Computed values

r²SCAN+rVV10 with HSE06 band edges gives Mo(110) on HfO2(110) (polar orthorhombic hafnia structure) an n-type barrier height of 2.15 eV.

r²SCAN+rVV10 predicts that a trigonal SrZn2P2(0001)/hexagonal molybdenum ditelluride (0001) stack has a work of separation W_sep of 0.381 J/m^2, a shortest film–substrate distance of 3.22 angstrom and a potential step due to the interface dipole of 0.290 eV.